First-principles data

When a surface Hf atom (bonded to 6 O, and to O of the adsorbate; 1.5 Å below the adsorbate-free surface's top heavy atom; one of 2 alike) beside the adsorbed product of the step O-H* + Hf(OtBu)4 → O-Hf(OtBu)3* + tBuOH on hydroxylated monoclinic HfO2(-111), with 2.3 terminal OH and 2.3 bridging OH per nm² (coverage 0.76 per nm²) is calculated with PBEsol ΔSCF on r²SCAN+rVV10 geometries (remark: its lab check passed, but had no case like this; the product may have lower forms; less sure for a transition metal in a compound), the core-level Hf 4f7/2 binding-energy shift (relative to the substrate's own line) is 0.19 eV.